r2SCAN+rVV10 run on Si0.5Ge0.5(100)-(2×1) with one H per dimer atom, after substituting Br for 3.3 H per nm², surface unit cell of 1.23 nm² (remark: from a provisional projection; one random arrangement of the alloy) finished: ICOHP before modification, averaged over the intact back bonds to the Ge and Si neighbors of surface Si that goes on to bind 1 added Br = -5.32 eV, ⟨ICOHP⟩ after modification (intact back bonds to Ge and Si, surface Si with 1 added Br) = -5.29 eV